Calculations on the (110) surface of VNiP (F-43m) (7.6 Å film) with GGA-PBE yield a work function of 4.10 eV.
Calculations on the (0001) surface of beta-Sn3N4 (P63/m) (5.2 Å film) with r²SCAN yield a mean distance to the nearest neighbour of 2.005 Å, a distance between the film's outermost nuclei of 4.614 Å and a shortest distance between two atoms of 1.941 Å.
With GGA-PBE, we obtain for AlGa₃As₃Sb (P3m1, no. 156) a lattice constant a of 4.143 Å and a lattice constant c of 13.66 Å.
With vdW-DF-cx, we obtain for the alpha-molybdenum disilicide(001) surface (15.6 Å slab) a work function of 4.59 eV. Experimentally, MoSi2 (I4/mmm) has a work function of 4.5 eV (approximate mid-value of reported values).
With PBE+D3, we obtain for the ZnHgMgTe₃(112̄0) surface (P3m1, no. 156) (4.5 Å slab) an electron affinity of 3.30 eV.
Calculations on CuPt-ordered GaP₀.₅As₀.₅ with GGA-PBE yield a formation energy of -0.38 eV per atom.
Calculations on the ordered Si₀.₅Ge₀.₅(112̄0) surface (P3m1, no. 156) (H-terminated 7.9 Å slab) with GGA-PBE yield an electron affinity of 3.07 eV.
With GGA-PBE, we obtain for the PbAgY(101̄0) surface (P6̄2m, no. 189) (19.6 Å slab) a calculated band gap of 0.00 eV.
Calculations on GaAl₅PAs₂Sb₃ (Pm, no. 6) with PET-OMat-S (machine-learned potential) yield a shear modulus (Hill average) of 33.90 GPa, a Young's modulus (Hill average) of 84.87 GPa, a highest zone-centre vibration of the computed cell of 396.5 cm⁻¹, an energy of mixing from Ga6PAs2Sb3 and Al6PAs2Sb3 in the Pm structure of 9.848 meV/atom, a Poisson's ratio (Hill average) of 0.252 and a Vickers hardness (empirical estimate) of 5.119 GPa.
With SevenNet-l3i5 (machine-learned potential), we obtain for InCuAu (Cmcm, no. 63) a shear modulus (Hill average) of 13.85 GPa, a Young's modulus (Hill average) of 39.66 GPa, a Poisson's ratio (Hill average) of 0.432, a longitudinal speed of sound in a polycrystal of 3.127 km/s, a transverse speed of sound in a polycrystal of 1.081 km/s and an elastic Debye temperature of 140.8 K.
Calculations on ordered In₀.₅Ga₀.₅Se (P3̄m1, no. 164) with r2SCAN+D3(BJ) yield a hole mass (harmonic mean over directions) of 0.255 m_e.
With GGA-PBE, we obtain for the gamma-CuTi(001) surface (P4/nmm, no. 129) (11.7 Å slab) a density of states within about 0.2 eV of the Fermi level of 1.116 states/eV per atom.